DFT results

Q: What does BLYP give for VCaSrO4 [I4mm]?
A: The net magnetic moment μ is 0.12 μB/atom.

Task: estimate the LDA result for calcium hexaboride [Pm-3m].
Answer: lowest zone-centre optic mode frequency (negative when imaginary) 123.2 cm⁻¹

Task: estimate the LDA result for alpha-SnO [P4/nmm] (+1.5% biaxial strain in the (001) plane).
Answer: calculated lowest direct band-gap energy E_dir 1.861 eV
Measurements on unstrained SnO (P4/nmm) find a smallest direct gap of 2.5 eV.

Q: What does rigid-ion Morse (force field) give for TiZrBa2O6 [P4mm] (-3.6% biaxial strain in the (001) plane) (remark: doubtful)?
A: The strain energy Es is 42.59 meV per atom and the mean in-plane stress σ∥ (positive = tensile) is -14.78 GPa.

Task: estimate the LDA result for AlAgK2Cl6 [Fm-3m] (+1.6% biaxial strain in the (001) plane, other dimensions held) (remark: doubtful).
Answer: hole conductivity effective mass (directional harmonic mean) 1.030 m_0

Task: estimate the GGA-PBE result for molybdenum.
Answer: electronic density of states near the Fermi level (within about 0.2 eV) 0.635 states/eV per atom, average band velocity magnitude at EF 7.807 10⁵ m/s, shear modulus (VRH average) 120.2 GPa, aggregate Young's modulus Y (VRH) 312.6 GPa, elastic modulus C11 462.9 GPa and elastic modulus C12 158.4 GPa
As measured, it has a shear modulus of 125 GPa (bcc, polycrystal), a Young's modulus of 331 GPa (298 K), a C11 of 450 GPa (bcc) and a C12 of 172 GPa (cubic, single crystal, 298 K, adiabatic).

Task: estimate the GGA-PBE result for Zn2MgSe3 [P3m1] (remark: without LO-TO splitting).
Answer: highest Γ-point phonon frequency 313 cm⁻¹

Q: What does MACE-MPA-0 (machine-learned potential) give for ZnHgCdSe3 [Imm2] (remark: without LO-TO splitting)?
A: The highest Γ-point phonon frequency is 191 cm⁻¹.